Computed values

formula, space group, method, result
Ti4FeNi, "P4/mmm, #123", DFT (PBEsol), elastic constant C33 219.2 GPa; elastic constant C44 73.79 GPa; ν_VRH 0.306; longitudinal wave velocity of the polycrystalline aggregate 6.460 km/s; aggregate shear-wave velocity V_S 3.415 km/s; θ_D^el 473.1 K
V3WB8, "P6/mmm, #191", DFT (PBEsol), elastic constant C33 497.6 GPa; elastic constant C44 213.5 GPa; highest Γ-point phonon frequency of the simulation cell 943.8 cm^-1; mixing energy relative to VB2 and WB2 in the P6/mmm structure -10.55 meV/atom; ν_VRH 0.208; longitudinal wave velocity of the polycrystalline aggregate 9.117 km/s
V3Mo2Pd, "P4/mmm, #123", DFT (PBEsol), elastic constant C33 368.7 GPa; elastic constant C44 45.39 GPa; ν_VRH 0.363; longitudinal wave velocity of the polycrystalline aggregate 5.971 km/s; aggregate shear-wave velocity V_S 2.772 km/s; θ_D^el 385.1 K
Nb3Ru3GeSi2, "P-62m, #189", DFT (PBEsol), elastic constant C33 330.1 GPa; elastic constant C44 110.3 GPa; highest Γ-point phonon frequency of the simulation cell 401.6 cm^-1; ν_VRH 0.314; longitudinal wave velocity of the polycrystalline aggregate 6.546 km/s; aggregate shear-wave velocity V_S 3.411 km/s